Computed values

- 4H-SiC in P63mc, N on C's site next to a vacancy of C, on the hexagonal site of C and the quasi-cubic site of C, net spin 1 μB at charge 0 and 0 μB at charge -1: r2SCAN (remark: from an extrapolated curve; such barriers missed their lab check, and real ones can be far lower) hole capture barrier Eb (classical, CCD, initial charge state q = -1) 1.61 eV
- zinc-blende AsGa in F-43m, B-vacancy pair (B_Ga–V_As), total magnetic moment 0 μB for q = +1 and 1 μB for q = 0, metastable configuration at q = 0: r2SCAN (remark: such barriers missed their lab check, and real ones can be far lower) ΔEb for electron capture, q = +1 (classical, from potential energy curves along the configuration coordinate) 0.01 eV, Marcus electron-capture barrier, q = +1 0.00 eV, hole capture barrier from Marcus theory (initial charge state 0) 0.65 eV
- A-La2O3, O self-interstitial (O_i), total magnetic moment 0 μB for q = +2 and 1 μB for q = +1, metastable configuration at q = +1: HSE06 (remark: one charge is never the lowest (negative U); the host also self-traps holes; such barriers missed their lab check, and real ones can be far lower) hole capture barrier Eb (classical, CCD, initial charge state q = +1) 0.40 eV
- bixbyite In2O3, Ga-vacancy pair (Ga_In–V_In), on In bonded to 6 O at 2.19 Å on average and In bonded to 6 O at 2.19 Å on average, magnetization 3 μB per cell at charge +2 and 2 μB per cell at charge +1: HISS (remark: the same atoms are lower as another defect; from an extrapolated curve; such barriers missed their lab check, and real ones can be far lower) ΔEb for electron capture, q = +2 (classical, from potential energy curves along the configuration coordinate) 0.28 eV